Computed values

## LaYFe2C4 [P1], (1,1) superlattice
DFT (PBEsol) results
remark: doubtful
average bond length from La to its 14 closest atoms: 2.835 Å